First-principles data

[DFT (r2SCAN)] lithium tetrahydrogallate (space group Cmcm): conduction-band effective mass along c = 0.45 m0, electron mass parallel to the b-axis = 0.52 m0, electron mass parallel to the a-axis = 1.2 m0